Calculated properties

Crystal	Space group	System	observed	Functional	Remark	Result
CsCNS	-	(100) film, ≈8 Å thick, S → Te substitution at the outermost S sites	-	SCAN	-	ionization energy 5.36 eV
wurtzite Si0.5Ge0.5	-	(11-20) face, slab thickness 11.9 Å, H-passivated	-	HSE	-	theoretical smallest direct gap 2.151 eV
SnC	P3m1	-	-	HSE06+D3(BJ)	-	theoretical widest gap near the Fermi level 1.522 eV; theoretical gap between filled and empty levels 1.522 eV
Mg4GeSiO8	P3m1	-	-	r²SCAN	-	theoretical widest gap near the Fermi level 4.743 eV; theoretical gap between filled and empty levels 4.743 eV
MnP-type PtSi	-	(010) face, 3.6-Å-thick slab	PtSi (Pnma): work function = 5.4 eV (approximate mid-value of reported values)	GGA-PBE	-	work function 5.05 eV
HfSe2	P63/mmc	-	-	GGA-PBE	doubtful: it includes the strain energy of another functional's geometry	energy of formation -1.15 eV/atom
tetragonal ZrS	P4/nmm	(001) face, 16.1-Å-thick slab	-	GGA-PBEsol	-	work function 3.47 eV
WMoSi4	Cmmm	(100) surface, 11.2 Å film	-	r²SCAN	-	work function 4.19 eV
rhombohedral ordered In0.4Ga0.6N	R3m	Vac_N^× (site 5 of 5), 30-atom supercell	-	B3LYP	doubtful	net spin moment of the cell 0.500 μB; largest spin moment on one atom 0.085 μB
WMoTe4	P-6m2	neutral Te vacancy (next to 3 Mo), 24-atom cell, from the pure elements	-	PET-MAD-S 1.6 (machine-learned potential)	doubtful: it includes the strain energy of another functional's geometry	defect formation energy 2.59 eV
orthorhombic WMoSTe2Se	Pmn21	-	-	HSE	-	theoretical band gap 1.03 eV
trigonal Sc2AlRu3	P-3m1	-	-	PET-MAD-S 1.6 (machine-learned potential)	-	volume 15.3 Å³/atom
tetragonal NiAgCu2	I-4m2	(100) face, 5.5-Å-thick slab	-	r²SCAN	-	mean distance to the nearest neighbour 2.545 Å; distance between the film's outermost nuclei 3.988 Å; shortest distance between two atoms 2.513 Å
cubic ordered Sr0.25Ca0.75	Pm-3m	-	-	MACE-MPA-0 (machine-learned potential)	-	volume 45.4 Å³/atom
CdZn4Te5	I-4m2	-	-	GGA-PBEsol	-	theoretical smallest direct gap 0.820 eV
monoclinic ordered Ge0.5Si0.5O2	P21/c	(001) face, 7.0-Å-thick slab	-	GGA-PBEsol	-	theoretical band gap 2.92 eV
cubic AlSb	-	(110) face, 13.2-Å-thick slab	ionisation energy = 5.22 eV (single crystal, (110) face, 2e+17 carriers per cm³, 300 K, p-type, photoemission threshold)	r²SCAN	-	ionization energy 5.08 eV
trigonal Sn3S5Se	P3m1	-	-	PBE+D3(BJ)	-	shear modulus (Hill average) 22.51 GPa; Young's modulus (Hill average) 55.68 GPa; elastic constant C11 121.8 GPa; elastic constant C12 32.29 GPa
monoclinic GeSSe	C2	-	-	PBE0@PBE	-	theoretical widest gap near the Fermi level 3.232 eV; theoretical gap between filled and empty levels 3.232 eV
AlGa5Se5S	-	sheet	-	PW91	doubtful	ionization energy 5.92 eV
monoclinic BaSeS	Cc	(010) face, 4.9-Å-thick slab	-	HSE06@PBE	-	ionization energy 5.93 eV
Heusler MnNi2Sb	-	(110) face, 6.3-Å-thick slab	-	r2SCAN+rVV10	doubtful: it includes the strain energy of another functional's geometry	surface energy 1.31 J/m2
AlB2N2P	Imm2	(100) surface, 7.7 Å film	-	GGA-PBEsol	-	density of states within about 0.2 eV of the Fermi level 0.143 states/eV per atom
monoclinic Ta2W2Mo2As5P	Cm	-	-	r²SCAN	doubtful: it includes the strain energy of another functional's geometry	energy of formation -0.32 eV/atom
monoclinic GaAlAsSb	Pm	-	-	r²SCAN	-	shear modulus (Hill average) 37.74 GPa; Young's modulus (Hill average) 94.02 GPa; highest zone-centre vibration of the computed cell 360.8 cm⁻¹; Poisson's ratio (Hill average) 0.246; Vickers hardness (empirical estimate) 5.699 GPa; longitudinal speed of sound in a polycrystal 4.888 km/s
trigonal NbGeCSi	P3m1	(11-20) face, 7.3-Å-thick slab	-	GGA-PBEsol	-	surface energy 1.08 J/m2
trigonal Zn2PBr	P3m1	sheet, 4 layers thick	-	LDA	-	work function 4.31 eV
tetragonal HfO2	P42/nmc	Vac_Hf^×, biaxially strained by +1% in the (001) plane, cell of 24 atoms	-	GGA-PBE	-	mean outward shift of the defect site's first shell of neighbours 0.124 Å; largest shift of a host atom 0.203 Å
rhombohedral AlB3SbAs3	R3m	-	-	PET-OMAD-S+D3(BJ) (machine-learned potential)	-	volume 16.5 Å³/atom
NaLiAl2Se4	C2221	neutral F interstitial, 32-atom cell, from the pure elements	-	WC	doubtful: it includes the strain energy of another functional's geometry	defect formation energy -2.77 eV
monoclinic HfZrS3Se	Cm	-	-	HSE06@PBE	-	theoretical band gap 1.45 eV
orthorhombic PtPd5Si3	Amm2	-	-	GGA-PBE	-	bulk modulus 183 GPa